Simulation summary

crystal  case  method  breaking C-H bond distance at the TS [Å]  magnitude of the imaginary frequency at the transition state in the rigid-slab approximation [cm-1]  total net Bader charge of the adsorbed species in the TS geometry [e]  ZPE correction to E_a,fwd [eV]
reaction Ru(EtCp)(dmpd)* → Ru(cyclo[C(CHCH3)CHCHCHCH])(dmpd)* + H* on Ru(0001) precovered with 1.3 dmpd per nm²  1.59 nm² cell, dmpd: 2,4-dimethylpentadienyl  rev-vdW-DF2  1.42  791  -0.23  -0.18